Calculated properties

HSE06@PBE predicts that a (100) slab of wurtzite-derived MgGeN2 (slab thickness = 11.0 Å) has an E_vac − E_CBM of 3.1 eV. WC predicts that an In dopant on a Ti site (In_Ti) in SnTiS4 (space group P-3m1) (on 1 of 4 sublattice sites) (remark: doubtful) has a net spin magnetization integrated over the cell of 0.000 μ_B and a maximum local spin moment of 0.000 μ_B. PET-MAD-S 1.6+D3(BJ) (machine-learned potential) predicts that Cd3Br2Cl4 (space group P-1) has a GH of 10.88 GPa, a modulus of elasticity (Hill average) of 27.96 GPa, a highest Gamma-point phonon wavenumber of the calculated cell of 222.3 1/cm, an energy relative to the composition-weighted average of CdCl2 and CdBr2 in their R-3m forms of 2.794 meV per atom and a Poisson's ratio (Hill) of 0.285. LAK gives a (0001) slab of Ag3AuS2 (space group R32) (slab thickness = 8.2 Å) an E_vac − E_VBM of 6.2 eV. LDA predicts that a (11-20) slab of In2GaAs3 (space group P3m1) (slab thickness = 8.5 Å) has an E_vac − E_CBM of 4.2 eV. PBE predicts that Mo (space group Im-3m) has a K0 of 260 GPa. Experiment gives it a bulk modulus of 261 GPa (293 K). PBEsol gives ordered Al1.5In4.5S7 (space group Pm) a volume of 21 Å³/atom. PBE gives a film, in (111) orientation, of AlCu3 (~8 Å thick) an a-axis lattice constant of 5.230 Å, a mean NN distance of 2.588 Å and a separation of the outermost nuclei along the surface normal of 6.569 Å. PBE predicts that a neutral O-site vacancy (V_O) (next to 1 O, 2 Si and 1 Sn) in ordered Sn0.25Si0.75O2 (space group Cmmm) (24-atom supercell) has an average outward breathing displacement of the defect's nearest neighbours of -0.223 Å and a max. displacement of host atoms of 0.801 Å. PET-MAD-S 1.6+D3(BJ) (machine-learned potential) gives Te substituting for Se in kieserite-type MgH2SeO5 (space group C2/c) (1 in 4) a substitution energy E_sub of 0.2 eV. PBEsol gives a neutral Si-site vacancy (V_Si) (10-fold site) in PdNiSi4 (space group R-3m) (24-atom supercell, referenced to the pure elements) a formation energy of 0.7 eV. LDA gives a (0001) slab of hcp Co (slab thickness = 7.9 Å) an electron work function of 4.3 eV. Experimentally, it has a work function of 5.2 eV (single crystal, (0001) face, angle-resolved photoemission). PET-OMat-S (machine-learned potential) gives TaWMoP3 (space group P3m1) an elastic constant C44 of 181.1 GPa. r2SCAN+D3(BJ) gives a 2D form of SiH (space group P-3m1) (1 ML) an E_vac − E_CBM of 2.8 eV. mBJ predicts that In2SiGeO7 (space group Cm) (remark: doubtful) has a mh* (harmonic average over directions) of 2.721 m0. HSE06 gives a (110) slab of cubic AlSb (slab thickness = 4.4 Å) a calculated Eg^dir of 2.252 eV. As measured, bulk AlSb (F-43m) has a smallest direct gap of 2.21 eV (298 K).